First-principles data

Calculations on TaNbB2 (Pmn21) with DFT-r2SCAN yield a shear modulus G of 218 GPa and an elastic modulus (E) of 523 GPa.
With DFT-HSE06, we obtain for Be4HgPo4Te (I-4, No. 82) a theoretical Eg of 1.8 eV.
Calculations on cadmium aluminum oxide (Cd4Al6O13) (R-3, No. 148) with DFT-r2SCAN yield a heat of formation of -2.5 eV/atom.
With r2SCAN+U+rVV10, we obtain for calcium titanium fluoride (CaTiF5) (C2/c, No. 15) a theoretical minimum vertical gap between the valence and conduction bands of 2.06 eV.
Calculations on strontium aluminum carbide (SrAl2C2) (P63/mmc, No. 194) with DFT-r2SCAN yield a V/N of 14 Å³ per atom.
Calculations on In4TeSe3 (R3m) with an optimally tuned hybrid with spin-orbit coupling yield a theoretical Eg of 1.3 eV.
Calculations on a neutral Cu vacancy defect (VCu) in Cs20Li2Cu8TiNb8MoTe40 (C2, No. 5) with DFT-r2SCAN yield a change in total supercell magnetisation on introducing a vacancy of 0.00 μB.
With r2SCAN+rVV10, we obtain for Sr7V4O17 (R-3m) a net magnetization of 0.0 Bohr magnetons per atom.
With DFT-PBEsol, we obtain for the (0001) surface of Ta36SnSi17C18 (P-6m2) a γ_surf of 2.7 J/m².
With a fit to the RPA's screening (on r2SCAN's bands), we obtain for magnesium nickel fluoride (MgNiF6) (R-3, No. 148) an inverse screening length μ of 1.38 Å⁻¹.
With DFT (LDA), we obtain for thorium nickel nitride (Th2NiN) (Cmcm, No. 63) a V/N of 19 Å³ per atom.
Calculations on the (2 0 1) surface of Ni16Ge14BAs (Pm, No. 6) (spin polarisation off) with DFT-r2SCAN yield a γ_surf of 1.4 J/m².